compound; functional; trap depth E_t for the first electron [eV]; U parameter of the defect centre [eV]; E_binding [eV]
V_O3 (threefold site) adjacent to Sr in HfO2 with Δμ(O) = −1 eV; VASP (PBEsol, Makov-Payne); 0.977; 0.812; 1.79